We ran PBEsol on HSE06 geometries on Hf on Al's site next to La on Al's site in α-Al2O3 (R-3c) (charge +2, spin 1/2, about C1 symmetry, nucleus: Al with 6 O at 1.77 to 2.23 Å, 2.23 Å from the atom with the most spin) (remark: the isotropic part lacks core polarization) and found that its isotropic ²⁷Al hyperfine coupling a is -11.9 MHz and its axial ²⁷Al hyperfine coupling b (A∥ = a + 2b) is 0.00 MHz.
We ran PBEsol on HSE06 geometries on a nitrogen–gallium defect pair (N<sub>i</sub>–Ga<sub>Al</sub>) in wurtzite AlN (charge +1, spin 1, about Cs symmetry, nucleus: Al with 4 N at 1.85 to 1.90 Å, 1.9 Å from the atom with the most spin) (remark: the isotropic part lacks core polarization) and found that its isotropic ²⁷Al hyperfine coupling a is 23.5 MHz and its axial ²⁷Al hyperfine coupling b (A∥ = a + 2b) is 4.27 MHz.